rhombohedral Bi2FeAlO6 [#146], biaxial ε∥ = +1%, (0001) plane
functional: r²SCAN
remark: not the ground state
mean atomic volume: 12.0 Å^3/atom

cubic Ba2PbSnO6 [#225]
functional: RPBE
ΔHf: -1.76 eV atom⁻¹